Calculated properties

crystal  symmetry  system  method  result
Al2Te5  C2/m  ultrathin sheet, layer count 3  PET-OMat-S+D3(BJ) (machine-learned potential)  cleavage energy 0.33 J m-2
Ta2Se3  P21/m  (010) face, t_film = 5.0 Å  PET-OMat-S (machine-learned potential)  surface energy γ 0.68 J m-2